Computed values

low-density amorphous InGaZnO4 (5.24 g/cm³), O atom (bonded to 2 In, 1 Ga and 1 Zn; 3.34 Å from the defect) at an O vacancy (charge +2; the missing O was bonded to 1 Ga and 2 Zn; nearest metals Zn at 1.9 Å, Zn at 2.0 Å, Ga at 2.2 Å, Zn at 3.3 Å and Ga at 3.5 Å)
functional: HSE06 on r2SCAN geometries
remark: such values missed their lab check; a learned potential made the glass; the sign means little, as η is near 1
quadrupole coupling C_Q of ¹⁷O: 2.13 MHz

uncovered (0001) face of ruthenium, C atom (bonded to 3 H and C) of intact adsorbed EtSH, coverage 0.99 per nm²
functional: RPBE ΔSCF on r2SCAN+rVV10 geometries
remark: its lab check passed, but had no case like this; at best metastable, as a reacted form is lower
core-level C 1s binding energy (from the Fermi level, calibrated to one measured line): 285.18 eV

Q³ α-cristobalite SiO2(101) surface (4.9 SiOH nm⁻²), band of the antisymmetric deformation of CH3 bonded to C (mixed with the scissor of CH2 bonded to C and N; antisymmetric deformation of CH3 bonded to N; 8 modes per cell) at the reacting site after the step O-H* + Hf(NEtMe)4 → O-Hf(NEtMe)3* + HNEtMe, 1.6 nm² cell
functional: r2SCAN+rVV10
remark: such values missed their lab check in r2SCAN+rVV10; the product may have lower forms
harmonic wavenumber (intensity-weighted mean): 1479 cm-1
harmonic wavenumber with D in place of H: 1063 cm-1

Si40C44H60 model of a-SiC:H at 42 at% H, reaction Si-Si + H2 → Si-H + H-Si of one molecule with one Si-Si bond, at one 2.28 Å bond picked as typical, with the attacked Si bonded to 2 C and 2 Si, and the leaving Si to 3 C and 1 Si at angles of 103°, 112° and 117° to the bond
functional: transition-state theory on r2SCAN+rVV10
remark: not checked against measurements; the glass is a bond-switching model; other bonds change too; may be several orders of magnitude too high; leaves out any barrier to the bond's final parting; no tunnelling or back reaction
log10 of the rate constant in s⁻¹ (once the molecule is beside the bond, 25 °C): -30.4
log10 of the rate per bond in s⁻¹ (in equilibrium with the gas at 1 bar, 25 °C): -37.6

Ta(NMe2)5 adsorbed on bare monoclinic ZrO2(-111), coverage 0.75 per nm², intact
functional: HSE06-D3//r2SCAN+rVV10
remark: not checked against measurements; partly dissociated, with a bond stretched by over 18%
adsorption energy (negative if bound): -2.69 eV

an isolated pair of neutral C and Bi atoms, lowest electronic state found
functional: scalar-relativistic r2SCAN
highest occupied orbital energy (0.5 Å apart): -2.91 eV
highest occupied orbital energy (0.6 Å apart): -2.61 eV
highest occupied orbital energy (0.7 Å apart): -2.27 eV
highest occupied orbital energy (0.8 Å apart): -1.89 eV
highest occupied orbital energy (0.9 Å apart): -1.99 eV
highest occupied orbital energy (1 Å apart): -2.55 eV

dissociation of adsorbed WO2F2 into WO2F* and F* on Si-terminated t-WSi2(112) (tetragonal)
functional: optB88-vdW//rev-vdW-DF2
remark: this method puts whole depositions too far uphill
reaction energy (each species adsorbed separately): -0.75 eV

amorphous oxide of Ga and Zn in the atomic ratio 2:1, Ga atom (bonded to 4 O; 2.76 Å from the defect) at interstitial H (charge +1; as a hydroxyl; nearest metals Ga at 2.2 Å, Ga at 2.3 Å, Ga at 2.6 Å, Ga at 2.8 Å and Ga at 3.4 Å)
functional: r2SCAN
remark: such values missed their lab check; a learned potential made the glass
quadrupole coupling C_Q of ⁷¹Ga: 27.6 MHz
field-gradient asymmetry η: 0.19

I loss from CH3I* to give CH3* and I* on the Si-terminated (10-11) facet of hexagonal-phase MoSi2
functional: harmonic transition-state theory on optB88-vdW//rev-vdW-DF2
remark: the same calculation in rev-vdW-DF2 missed its lab check on barriers
log10 of the forward rate constant in s⁻¹ (200 °C): 5.5
log10 of the forward rate constant in s⁻¹ (300 °C): 6.6
log10 of the forward rate constant in s⁻¹ (400 °C): 7.4
log10 of the reaction probability per collision from the gas (300 °C): -3.8

zincite (ZnO), Si dopant on a Zn site, charge +2, no free-carrier scattering, 1e20 defects/cm³, averaged over directions
functional: PBEsol (partly with r2SCAN force constants) + T-matrix and Boltzmann transport
remark: the same calculation in r2SCAN missed its lab check on dopants that give free carriers
lattice thermal conductivity at 300 K (with only the defect's mass change): 43.0 W/(m K)

clean (100)-oriented MgO surface, surface Mg atom (bonded to 5 O, and to Cl of the adsorbate; 0.1 Å above the adsorbate-free surface's top heavy atom; one of 3 alike) beside intact adsorbed BCl3, coverage 0.71 per nm²
functional: r2SCAN ΔSCF on r2SCAN+rVV10 geometries
remark: its lab check passed, but had no case like this; a bond of the surface opens
core-level Mg 2p3/2 binding-energy shift (relative to the substrate's own line): 0.94 eV
initial-state part of the Mg 2p3/2 shift (relative to the substrate's own line): 0.73 eV
final-state (screening) part of the Mg 2p3/2 shift (relative to the substrate's own line): 0.21 eV

hydroxylated monoclinic HfO2(-111), with 2.3 terminal OH and 2.3 bridging OH per nm², O atom (bonded to C, and to Hf of the surface) of intact adsorbed HCOOH, coverage 0.76 per nm²
functional: r2SCAN ΔSCF on r2SCAN+rVV10 geometries
remark: its lab check passed, but had no case like this; at best metastable, as a reacted form is lower
core-level O 1s binding energy (from the vacuum level of the adsorbate-free surface, calibrated to one measured line): 537.84 eV
core-level O 1s binding-energy shift (relative to the substrate's own line): 2.63 eV
initial-state part of the O 1s shift (relative to the substrate's own line): 1.23 eV
final-state (screening) part of the O 1s shift (relative to the substrate's own line): 1.40 eV